Compound; Space group; Functional; Result
tetragonal Au2ThSi2; I4/mmm; r2SCAN; "3p-projected electron count per Si site in the occupied bands 3.0; centre of gravity of the occupied Si 3p states with respect to the Fermi energy -4.44 eV"
triclinic C14H14N4O6; P-1; r2SCAN+rVV10; "2p-projected electron count per C site in the occupied bands 2.4; occupied C 2p band centre relative to the VBM -5.58 eV; 1s-projected electron count per H site in the occupied bands 0.6; occupied H 1s band centre relative to the VBM -6.96 eV; 2p-projected electron count per O site in the occupied bands 4.7; occupied O 2p band centre relative to the VBM -3.06 eV"
C14H12ClNO; Pc; r2SCAN+rVV10; "2p-projected electron count per N site in the occupied bands 3.5; occupied N 2p band centre relative to the VBM -4.16 eV; 3p-projected electron count per Cl site in the occupied bands 5.1; occupied Cl 3p band centre relative to the VBM -3.49 eV"
LaSn2; Cmmm; r2SCAN; "5d-projected electron count per La site in the occupied bands 2.3; centre of gravity of the occupied La 5d states with respect to the Fermi energy -2.01 eV; 4f-projected electron count per La site in the occupied bands 0.1; centre of gravity of the occupied La 4f states with respect to the Fermi energy -1.21 eV; 5s-projected electron count per Sn site in the occupied bands 1.4; centre of gravity of the occupied Sn 5s states with respect to the Fermi energy -6.91 eV"
monoclinic BiCeSr2O6; P21/c; r2SCAN; "5d-projected electron count per Ce site in the occupied bands 1.5; centre of gravity of the occupied Ce 5d states with respect to the Fermi energy -3.87 eV; 4f-projected electron count per Ce site in the occupied bands 0.9; centre of gravity of the occupied Ce 4f states with respect to the Fermi energy -2.43 eV; 6s-projected electron count per Bi site in the occupied bands 1.5; centre of gravity of the occupied Bi 6s states with respect to the Fermi energy -9.11 eV"
rhombohedral Cr3NiCu2Se8; R-3m; r2SCAN; "3d-projected electron count per Cu site in the occupied bands 9.6; centre of gravity of the occupied Cu 3d states with respect to the Fermi energy -2.39 eV; 3d-projected electron count per Ni site in the occupied bands 8.6; centre of gravity of the occupied Ni 3d states with respect to the Fermi energy -2.51 eV; 3d-projected electron count per Cr site in the occupied bands 4.8; centre of gravity of the occupied Cr 3d states with respect to the Fermi energy -2.16 eV"
monoclinic C3H7N9O; P21/c; r2SCAN+rVV10; "2p-projected electron count per C site in the occupied bands 1.9; occupied C 2p band centre relative to the VBM -6.22 eV; 1s-projected electron count per H site in the occupied bands 0.5; occupied H 1s band centre relative to the VBM -7.71 eV; 2p-projected electron count per O site in the occupied bands 4.1; occupied O 2p band centre relative to the VBM -6.29 eV"
tetragonal AlPt9Ta2; P4/mmm; r2SCAN; "5d-projected electron count per Ta site in the occupied bands 3.8; centre of gravity of the occupied Ta 5d states with respect to the Fermi energy -4.75 eV; 5d-projected electron count per Pt site in the occupied bands 8.9; centre of gravity of the occupied Pt 5d states with respect to the Fermi energy -4.52 eV; 3p-projected electron count per Al site in the occupied bands 2.2; centre of gravity of the occupied Al 3p states with respect to the Fermi energy -5.36 eV"
TmMoO4Cl; C2/m; r2SCAN; "5d-projected electron count per Tm site in the occupied bands 1.2; occupied Tm 5d band centre relative to the VBM -3.31 eV; 4d-projected electron count per Mo site in the occupied bands 3.4; occupied Mo 4d band centre relative to the VBM -4.72 eV; 2p-projected electron count per O site in the occupied bands 4.7; occupied O 2p band centre relative to the VBM -3.03 eV"
trigonal Li4P2S6; P-3m1; r2SCAN; "3p-projected electron count per P site in the occupied bands 2.9; 3p-projected electron count per S site in the occupied bands 4.8; occupied S 3p band centre relative to the VBM -2.29 eV"
triclinic C7H15ClN2O4; P1; r2SCAN+rVV10; "2p-projected electron count per C site in the occupied bands 2.9; occupied C 2p band centre relative to the VBM -4.91 eV; 1s-projected electron count per H site in the occupied bands 0.7; occupied H 1s band centre relative to the VBM -5.21 eV; 2p-projected electron count per O site in the occupied bands 4.7; occupied O 2p band centre relative to the VBM -3.51 eV"
tetragonal GaWTi2; P4/mmm; r2SCAN; "3d-projected electron count per Ti site in the occupied bands 2.9; centre of gravity of the occupied Ti 3d states with respect to the Fermi energy -1.60 eV; 5d-projected electron count per W site in the occupied bands 5.1; centre of gravity of the occupied W 5d states with respect to the Fermi energy -1.81 eV; 4s-projected electron count per Ga site in the occupied bands 1.2; centre of gravity of the occupied Ga 4s states with respect to the Fermi energy -6.77 eV"
triclinic C14H22N2NiO4S4; P-1; r2SCAN+rVV10; "2p-projected electron count per C site in the occupied bands 2.7; occupied C 2p band centre relative to the VBM -5.86 eV; 2p-projected electron count per O site in the occupied bands 4.6; occupied O 2p band centre relative to the VBM -4.65 eV; 3p-projected electron count per S site in the occupied bands 4.3; occupied S 3p band centre relative to the VBM -2.95 eV"
orthorhombic CrCaF5; P212121; r2SCAN+U; "3d-projected electron count per Cr site in the occupied bands 3.8; occupied Cr 3d band centre relative to the VBM -2.13 eV; 2p-projected electron count per F site in the occupied bands 5.7; occupied F 2p band centre relative to the VBM -3.64 eV"
monoclinic IrY4SeS2; P2/m; r2SCAN; "3p-projected electron count per S site in the occupied bands 4.7; centre of gravity of the occupied S 3p states with respect to the Fermi energy -4.91 eV"
monoclinic HfCrAgS4; P2; r2SCAN; "4d-projected electron count per Ag site in the occupied bands 9.8; occupied Ag 4d band centre relative to the VBM -3.35 eV; 3d-projected electron count per Cr site in the occupied bands 4.7; occupied Cr 3d band centre relative to the VBM -2.24 eV; 5d-projected electron count per Hf site in the occupied bands 2.6; 3p-projected electron count per S site in the occupied bands 4.7"